First-principles data

gas-phase reaction ZnH(SiH3) → ZnH + SiH3 by a collision-limit estimate on PBE0-D3(BJ) (remark: not checked against measurements) => upper bound on log10(k∞/s⁻¹) at 200 °C -13.2, upper bound on log10(k∞/s⁻¹) at 300 °C -7.9, upper bound on log10(k∞/s⁻¹) at 400 °C -4.2
gas-phase reaction SiPhCl3 → SiCl3 + Ph by a collision-limit estimate on ωB97M-V//PBE0-D3(BJ) (remark: not checked against measurements) => upper bound on log10(k∞/s⁻¹) at 200 °C -28.7, upper bound on log10(k∞/s⁻¹) at 300 °C -20.3, upper bound on log10(k∞/s⁻¹) at 400 °C -14.4
gas-phase reaction BiMe2(OiPr) → BiMe2 + OiPr by a collision-limit estimate on CCSD(T)//PBE0-D3(BJ) (remark: not checked against measurements) => upper bound on log10(k∞/s⁻¹) at 200 °C -10.2, upper bound on log10(k∞/s⁻¹) at 300 °C -5.1, upper bound on log10(k∞/s⁻¹) at 400 °C -1.5
gas-phase reaction SnCl2(NMe3) → SnCl2 + NMe3 by a collision-limit estimate on CCSD(T)//PBE0-D3(BJ) (remark: not checked against measurements) => upper bound on log10(k∞/s⁻¹) at 200 °C 5.7, upper bound on log10(k∞/s⁻¹) at 300 °C 7.9, upper bound on log10(k∞/s⁻¹) at 400 °C 9.4
gas-phase reaction RuO4 → RuO3 + O by a collision-limit estimate on r²SCAN-D4//PBE0-D3(BJ) (remark: not checked against measurements) => upper bound on log10(k∞/s⁻¹) at 200 °C -31.5, upper bound on log10(k∞/s⁻¹) at 300 °C -22.8, upper bound on log10(k∞/s⁻¹) at 400 °C -16.7
gas-phase reaction Mo(NtBu)2(StBu)2 → Mo(NtBu)2(StBu) + StBu by a collision-limit estimate on r²SCAN-D4//PBE0-D3(BJ) (remark: not checked against measurements) => upper bound on log10(k∞/s⁻¹) at 200 °C -16.1, upper bound on log10(k∞/s⁻¹) at 300 °C -9.6, upper bound on log10(k∞/s⁻¹) at 400 °C -5.0
gas-phase reaction Mg(MeCp)2 → Mg(MeCp) + MeCp by a collision-limit estimate on PBE0-D3(BJ) (remark: not checked against measurements) => upper bound on log10(k∞/s⁻¹) at 200 °C -14.8, upper bound on log10(k∞/s⁻¹) at 300 °C -8.7, upper bound on log10(k∞/s⁻¹) at 400 °C -4.4
gas-phase reaction WO(OMe)4 → WO(OMe)3 + OMe by a collision-limit estimate on r²SCAN-D4//PBE0-D3(BJ) (remark: not checked against measurements) => upper bound on log10(k∞/s⁻¹) at 200 °C -20.7, upper bound on log10(k∞/s⁻¹) at 300 °C -13.7, upper bound on log10(k∞/s⁻¹) at 400 °C -8.8
gas-phase reaction AlHF2 → AlHF + F by a collision-limit estimate on ωB97M-V//PBE0-D3(BJ) (remark: not checked against measurements) => upper bound on log10(k∞/s⁻¹) at 200 °C -55.5, upper bound on log10(k∞/s⁻¹) at 300 °C -42.8, upper bound on log10(k∞/s⁻¹) at 400 °C -33.9
gas-phase reaction AlCl2(NHEt) → AlCl2 + NHEt by a collision-limit estimate on PBE0-D3(BJ) (remark: not checked against measurements) => upper bound on log10(k∞/s⁻¹) at 200 °C -24.6, upper bound on log10(k∞/s⁻¹) at 300 °C -16.9, upper bound on log10(k∞/s⁻¹) at 400 °C -11.6
gas-phase reaction Ga(iPrCp)3 → Ga(iPrCp)2 + iPrCp by a collision-limit estimate on r²SCAN-D4//PBE0-D3(BJ) (remark: not checked against measurements; a species has a lower, rearranged form) => upper bound on log10(k∞/s⁻¹) at 200 °C -3.9, upper bound on log10(k∞/s⁻¹) at 300 °C 0.8, upper bound on log10(k∞/s⁻¹) at 400 °C 4.0
gas-phase reaction IrCp(CO)(CNMe) → IrCp(CO) + CNMe, CNMe: methyl isocyanide by a collision-limit estimate on CCSD(T)//PBE0-D3(BJ) (remark: not checked against measurements; a ground state's spin is unsure) => upper bound on log10(k∞/s⁻¹) at 200 °C -13.5, upper bound on log10(k∞/s⁻¹) at 300 °C -7.9, upper bound on log10(k∞/s⁻¹) at 400 °C -4.0